{"compound": "diffusion of the pair of substitutional Ti and a vacancy on Ni sites along the Σ7 (321)[-111] symmetric tilt grain boundary in CsCl-type NiAl", "method": "RPBE", "remark": "not checked against measurements", "segregation energy from the same defect in bulk NiAl (negative if bound) [eV]": -1.00}
{"compound": "Sb at the coincidence interface of Cu(111) with bcc Ta(110)", "system": "one solute atom per 0.78 nm², matched at 14:10 surface cells, rotated by 10.2°, Ta strained by 3.1% and -2.7%", "method": "RPBE", "remark": "the same calculation in r2SCAN missed its lab check; an idealized interface, with no sites tried inside the Ta; the conductor would break within itself first", "Rice-Wang change in the work of separation per solute atom (negative if embrittling) (solute on the Ta fracture surface) [eV]": -1.71}
{"compound": "monoclinic Al3YN4", "space_group": "Cm", "system": "Al-site Be (BeAl), an ordered alloy, on the 2a site with 4 N neighbours at a mean 1.92 Å, in the growth that favours it most, with chemical potentials relative to the elements of -1.33 eV for Be and -2.23 eV for Al", "method": "r2SCAN with HSE06 band edges", "remark": "the host itself is unstable; the chemical potentials are unsure; not checked against measurements", "formation energy with Fermi level at valence band top (charge +3) [eV]": -0.31, "formation energy with Fermi level at valence band top (charge +2) [eV]": 0.01, "formation energy with Fermi level at valence band top (charge 0) [eV]": 1.74, "formation energy with Fermi level at valence band top (charge -1) [eV]": 2.98, "formation energy with Fermi level in mid gap [eV]": 1.13}
{"compound": "splitting of surface-bound C6H6 into surface-bound cyclo[CCHCHCHCHCH] and one H adatom on the (111) face of platinum", "method": "rev-vdW-DF2", "remark": "not checked against measurements", "reaction energy (each species adsorbed separately) [eV]": 0.90}
{"compound": "HCOOH on clean Ni(111)", "system": "coverage 1.20 per nm², intact", "method": "r2SCAN+rVV10", "shortest bond from adsorbate O to surface Ni [Å]": 2.01, "largest change in C-O bond length on adsorption [Å]": -0.041, "largest change in O-H bond length on adsorption [Å]": 0.038, "largest change in C-H bond length on adsorption [Å]": -0.004}
{"compound": "clean m-HfO2(-111)", "system": "one impact of a neutral 50 eV Xe atom, incident along the normal, on a line that passes 0.80 Å from O 1.2 Å below the top and 1.59 Å from Hf 1.2 Å below the top, slab at 0 K", "method": "RPBE on r2SCAN geometries", "remark": "not checked against measurements; one trajectory, not a mean", "lasting energy change (of the relaxed slab and whatever left it, at rest, over the untouched slab and the free projectile) [eV]": 5.60}
{"compound": "a-Al2O3 on a-In3GaZn2O8", "system": "Al on In's site with added H (charge +1; 6.9 Å into the amorphous In3GaZn2O8 from the interface; nearest its centre are O at 1.0 Å, Al at 1.4 Å and H at 1.4 Å) in a stack", "method": "PBEsol on HSE06 geometries", "remark": "atoms' shifts narrowly missed their lab check; one small model of the interface", "initial-state O 1s binding-energy shift caused by the defect (one atom 2.8 Å from the defect's centre) [eV]": 0.54, "initial-state In 3d binding-energy shift caused by the defect (mean over 2 atoms 2.9 Å from the defect's centre) [eV]": 0.41, "initial-state O 1s binding-energy shift caused by the defect (one atom 3.0 Å from the defect's centre) [eV]": 0.23, "initial-state Zn 2p binding-energy shift caused by the defect (one atom 3.2 Å from the defect's centre) [eV]": 0.25, "initial-state O 1s binding-energy shift caused by the defect (one atom 3.3 Å from the defect's centre) [eV]": 0.13, "initial-state In 3d binding-energy shift caused by the defect (one atom 3.3 Å from the defect's centre) [eV]": 0.26}
{"compound": "a-Al2O3 on a-InGa3Zn2O8", "system": "O atom (bonded to 2 Ga at 1.79 to 1.93 Å and 1 In at 2.15 Å; 4.6 Å from the defect's centre; 4.6 Å into the amorphous InGa3Zn2O8 from the interface) at an O vacancy (charge 0; 6.5 Å into the amorphous InGa3Zn2O8 from the interface) in a stack", "method": "HSE06 ΔSCF", "remark": "atoms' shifts narrowly missed their lab check; one small model of the interface; not converged with the cell's size", "core-level O 1s binding-energy shift (relative to the same atom without the defect) [eV]": -0.16}
{"compound": "wurtzite AlN", "space_group": "P63mc", "system": "Sb on N's site, net spin 0 μB at charge 0 and 1 μB at charge -1", "method": "HISS", "mass-weighted displacement ΔQ between the charge states (0/-1) [amu^½ Å]": 2.30, "largest displacement of an atom between the charge states (0/-1) [Å]": 0.19}
{"compound": "amorphous SiO2 with 4.1 OH per nm²", "system": "band of the O-H stretch of OH bonded to Hf (the higher in wavenumber of 2 such; one mode per cell) at the reacting site after the step O-H* + O-Hf(OH)3* → (O)2Hf(OH)2* + H2O (earlier: HfCl4 binds at O-H and loses Cl as HCl, then H2O replaces the grafted group's Cl with OH, releasing HCl (three times)), 1.5 nm² cell", "method": "r2SCAN+rVV10", "remark": "not checked against measurements; one small patch, and a learned potential made the glass; the product may have lower forms", "infrared intensity (per cell, field normal to the surface) [km/mol]": 170}
{"compound": "Zn substituting for Si near the a-SiO2/a-InGaZnO4 interface", "system": "5.7 Å into the amorphous SiO2 from interface 2, at a site bonded to 4 O", "method": "hybrid DFT (HSE06)", "remark": "one site in one model; shallow levels aren't counted; includes a wider rearrangement of the stack", "stable charge with the Fermi level at the VBM of amorphous InGaZnO4 [e]": 0.00, "stable charge with the Fermi level at the CBM of amorphous InGaZnO4 [e]": -2}
{"compound": "3C-carborundum", "system": "Si-site vanadium, net spin 0 μB at charge +1 and 1 μB at charge 0", "method": "HSE06 + one-dimensional multiphonon theory", "remark": "other routes probably dominate; such values missed their lab check badly, and real capture can be far faster", "direct multiphonon capture cross-section at 150 K (hole capture at charge 0) [cm²]": 2.4e-23, "direct multiphonon capture cross-section at 450 K (hole capture at charge 0) [cm²]": 2.6e-23, "direct multiphonon capture coefficient at 300 K (hole capture at charge 0) [cm³/s]": 1.8e-16, "activation energy of the capture cross-section near 300 K (hole capture at charge 0) [eV]": 0.00}
{"compound": "gas-phase dissociative electron attachment e⁻ + Y(NH2)(NMe2)2 → Y(NH2)(NMe2)⁻ + NMe2", "method": "r2SCAN-D4//ωB97X-D3(BJ)", "remark": "not checked against measurements", "thermochemical threshold energy at 0 K [eV]": 2.76}
{"compound": "otherwise H-covered Si(110)", "system": "reaction SiCl4(g) → SiCl3* + Cl* (dissociative adsorption) at two top atoms that face each other across a trough (bare Si and bare Si), 1.25 nm² cell", "method": "RPBE//r2SCAN+rVV10", "remark": "not checked against measurements", "adsorption energy before reaction (negative if bound) [eV]": 0.20, "reaction energy (from the separated reactants to the product) [eV]": -1.25}
{"compound": "anatase TiO2 with 4 P for Ti and 1 Ti vacancy in 16 formula units", "system": "lowest arrangement found, stress-free", "method": "DFT-LDA", "remark": "the same calculation in r2SCAN+rVV10 missed its lab check; the rutile cell can't hold a distortion that may lower it; these methods wrongly put other TiO2 phases below rutile", "energy relative to the rutile phase [meV per formula unit]": 20.1}
{"compound": "bare (010) surface of NiSi (space group Pnma, b < a and b < c)", "system": "surface Si atom (bonded to 4 Ni and Si, and to Ti and I of the adsorbate; level with the adsorbate-free surface's top heavy atom) beside intact adsorbed TiI4, coverage 0.89 per nm²", "method": "r2SCAN ΔSCF on r2SCAN+rVV10 geometries", "remark": "its lab check passed, but had no case like this; the thin slab distorts; the surface is metastable, as it has a lower form; partly dissociated, with a bond stretched by over 18%; at best metastable, as a reacted form is lower", "core-level Si 2p3/2 binding energy (from the Fermi level, calibrated to one measured line) [eV]": 99.48, "core-level Si 2p3/2 binding-energy shift (relative to the substrate's own line) [eV]": -0.09, "initial-state part of the Si 2p3/2 shift (relative to the substrate's own line) [eV]": -0.02, "final-state (screening) part of the Si 2p3/2 shift (relative to the substrate's own line) [eV]": -0.07}
{"compound": "β-ZrF4(-111) slab", "system": "top Zr atom (originally bonded to 6 F) carrying 2 NH3, 1.80 nm² cell", "method": "r2SCAN+rVV10", "remark": "a state may be metastable", "Bader charge of the Zr atom [e]": 2.84, "total Bader charge of the ligands [e]": 0.26, "outward displacement of the Zr atom [Å]": 0.21, "length of the Zr atom's shortest bond to the surface [Å]": 2.14, "number of the Zr atom's remaining bonds to the surface": 5}
{"compound": "monoclinic (P21/c) ZrO2 with Nd on 6.25% of the cation sites and compensating vacancies on 1.56% of the O sites", "system": "clamped to the polar phase's (001) plane at 0% biaxial strain, in its own lowest orientation, one quasi-random Zr30Nd2O63 cell", "method": "r2SCAN+rVV10", "mean Born effective charge of Nd [e]": 4.17, "mean Born effective charge of Zr [e]": 5.28, "mean Born effective charge of O [e]": -2.64}
{"compound": "pristine (10-10)-oriented slab of wurtzite-phase ZnO", "system": "surface Zn atom (bonded to 3 O, and to S of the adsorbate; 0.1 Å above the adsorbate-free surface's top heavy atom; Zn-O 1.96 to 2.09 Å, Zn-adsorbate S 2.34 Å) beside reacted H2S (split into SH (on Zn) and H (on O)), coverage 0.75 per nm²", "method": "PBEsol ΔSCF on r2SCAN+rVV10 geometries", "remark": "its lab check passed, but had no case like this; its calibration, in a metal, may not carry over; other products may be lower", "core-level Zn 2p3/2 binding energy (from the vacuum level of the adsorbate-free surface, calibrated to one measured line) [eV]": 1026.82}
{"compound": "a-In-Ga-O (cation ratio In:Ga = 1:5)", "system": "Ga atom (with a share of the trapped electrons; neighbours O at 1.89, 1.89 and 1.94 Å; nearest metal Ga at 2.49 Å; 4.55 Å from the defect) at an O vacancy holding one H (charge -1; as H on metal; the missing O was bonded to 3 Ga; nearest metals Ga at 1.6 Å, Ga at 1.8 Å, Ga at 2.5 Å, Ga at 3.4 Å and Ga at 3.6 Å)", "method": "HSE06 on r2SCAN geometries", "remark": "such values missed their lab check; a learned potential made the glass; metals trap two of the electrons, and in HSE06 such forms are almost never as stable as charge +1", "quadrupole coupling C_Q of ⁷¹Ga [MHz]": 16.2, "field-gradient asymmetry η": 0.62}
{"compound": "reaction Co(iPr-dad)2* → Co(CH3CH(CH3)NCHCNCH(CH3)CH3)(iPr-dad)* + H* on Co/Si-terminated CoSi(100) precovered with 5.1 Cl per nm²", "system": "1.56 nm² cell, iPr-dad: 1,4-diisopropyl-1,4-diazabutadiene", "method": "optB88-vdW//rev-vdW-DF2", "remark": "the same calculation in rev-vdW-DF2 missed its lab check on clean surfaces' barriers; the barrier may be far too high, as the path may not begin at the reactant's lowest pose", "activation barrier from the adsorbed reactant [eV]": 0.81}
{"compound": "diamond-cubic Ge", "space_group": "Fd-3m", "system": "interstitial vanadium (V, which isn't a vacancy), at the measured lattice, charge +2, spin 3/2, about Td symmetry, nucleus: Ge with 4 Ge at 2.44 to 2.52 Å and 1 V at 2.58 Å, 2.58 Å from the atom with the most spin, mean of 4 alike", "method": "DD-PBE0 on HSE06 geometries", "net spin on the atom (in its Voronoi cell) [electrons]": 0.020}
{"compound": "reaction Co(Me-amd)2(g) + 4 H2O2(g) → Co(s) + 4 CO2(g) + 4 HCN(g) + 11 H2(g)", "system": "Me-amd: N,N'-dimethylacetamidinate", "method": "rev-vdW-DF2", "remark": "this method missed its lab check, putting depositions too far uphill", "electronic reaction energy [eV]": -3.63, "reaction free energy with each gas at 1 bar (200 °C) [eV]": -14.49, "reaction free energy with each gas at 1 bar (300 °C) [eV]": -16.24, "reaction free energy with each gas at 1 bar (400 °C) [eV]": -18.01}
{"compound": "gaseous MgCp(NEt2)", "system": "name: (cyclopentadienyl)(diethylamido)magnesium", "method": "r2SCAN-D4//ωB97X-D3(BJ)", "remark": "not checked against measurements", "vertical ionization energy [eV]": 6.76, "adiabatic ionization energy [eV]": 6.55}
{"compound": "amorphous In-Ga oxide (In:Ga = 1:1)", "system": "Ga atom (with a share of the trapped electrons; neighbours O at 1.84, 1.92 and 1.96 Å; nearest metal In at 2.62 Å; 1.5 Å from the defect) at an O vacancy holding one H (charge -1; as H on metal; the missing O was bonded to 2 In and 1 Ga; nearest metals Ga at 1.5 Å, In at 1.8 Å, In at 2.3 Å, Ga at 3.0 Å and Ga at 3.3 Å)", "method": "DFT (r2SCAN)", "remark": "not checked against measurements; a learned potential made the glass; it may ionize in a larger cell; metals trap two of the electrons, and in HSE06 such forms are almost never as stable as charge +1; without the cell's charged background, about 0.2 eV higher per unit of positive charge; with the core hole its sign may differ", "initial-state Ga 1s binding-energy shift (relative to its element's mean in the defect-free film) [eV]": 0.09, "initial-state Ga 1s binding-energy shift (relative to the same atom without the defect) [eV]": 0.06}
{"compound": "individual B atom on the (10-10) surface of Ru", "method": "DFT (PBEsol)", "distance to the nearest Ru atom (at its lowest site) [Å]": 2.05, "height above the clean surface's outermost atom (at its lowest site) [Å]": 0.77, "Bader charge (at its lowest site) [e]": -0.07, "magnitude of its Hirshfeld spin moment (at its lowest site) [μB]": 0.00}
{"compound": "amorphous indium gallium zinc oxide with an atomic ratio of In:Ga:Zn = 1:1:2", "system": "O atom (bonded to 3 Zn; to 1 In and 3 Zn without the defect; 2.07 Å from the defect) at an O vacancy (charge +2; the missing O was bonded to 4 Zn; nearest metals Zn at 2.2 Å, Zn at 2.5 Å, Zn at 2.6 Å, Ga at 3.3 Å and Ga at 3.6 Å)", "method": "LAK on r2SCAN geometries", "remark": "such values missed their lab check; a learned potential made the glass; the sign means little, as η is near 1", "quadrupole coupling C_Q of ¹⁷O [MHz]": -3.94}
{"compound": "surface reaction SiHCl3(ad) → SiCl3(ad) + H(ad) on the Si termination of C54-TiSi2(111) in the presence of 8.8 preadsorbed Br atoms per nm²", "system": "1.36 nm² cell", "method": "harmonic transition-state theory on r2SCAN+rVV10//rev-vdW-DF2", "remark": "the same calculation in rev-vdW-DF2 missed its lab check on clean surfaces' barriers; the layer has a lower arrangement that the search missed; the surface itself rearranges; the search may have missed a lower arrangement of the layer; may include a further rebuilding of the surface; the layer is metastable; may be too fast, as any rise to the separated fragments isn't counted", "log10 of the reaction probability per collision from the gas (300 °C, if the layer doesn't block it)": -15.5}
{"compound": "pristine Rh(111) slab", "system": "band of the Rh-N stretch of NH2 bonded to N and Rh (mixed with the skeletal bend at NH bonded to N and two Rh; one mode per cell) at the reacting site after the step N2H4 → NHNH2* + H* (N2H4 dissociates at a bond to H), 1.0 nm² cell", "method": "rev-vdW-DF2", "remark": "not checked against measurements; the product may have lower forms", "infrared intensity (per cell, field normal to the surface) [km/mol]": 0.2}
{"compound": "Nb3Al", "space_group": "Pm-3n", "system": "free-standing 0.59 nm diameter [100] nanowire, 8 atoms per repeat, as Al2Nb6", "method": "PBEsol on rescaled r2SCAN geometries", "remark": "functionals differ widely on its moments", "density of states at the Fermi level [states/(eV atom)]": 1.40}
{"compound": "Si diffusion along the Σ3(112)[1-10] symmetric tilt GB in bcc W", "method": "DFT (PBEsol)", "remark": "the same calculation in r2SCAN missed its lab check", "energy of the substitutional Si above the most stable state of Si there [eV]": 0.00, "energy of the pair of substitutional Si and a vacancy on W sites above the most stable state of Si there [eV]": 2.72}
{"compound": "non-crystalline Y2Si2O7", "system": "reaction Si-O + HF → Si-F + H-O of one molecule with one Si-O bond, at one 1.58 Å bond picked for a low transition state, with the attacked Si bonded to 4 O, and the leaving O to 1 Si and 2 Y at angles of 99° and 158° to the bond", "method": "r2SCAN+rVV10", "remark": "a learned potential made the glass; other bonds change too; the molecule splits at another bond first; the attacked bond doesn't fully break", "zero-point correction to the reaction energy (from the free gas and the empty glass) [eV]": 0.11}